{"compound": "hexagonal BRu", "space_group": "P-6m2", "system": "V(Ru)^{×}, Ru-rich growth conditions", "method": "r2SCAN", "defect formation enthalpy ΔHf [eV]": 3.86}
{"compound": "SnGe3O8", "space_group": "Immm", "system": "Ge vacancy, site 2b at 0 0.5 0.5", "method": "r2SCAN with HSE06 band edges", "remark": "further charges may be stable", "number of unpaired electrons (q = +2)": 0.00, "number of unpaired electrons (q = +1)": 1, "number of unpaired electrons (q = 0)": 0.00, "number of unpaired electrons (q = -2)": 2, "number of unpaired electrons (q = -3)": 1, "number of unpaired electrons (q = -4)": 0.00}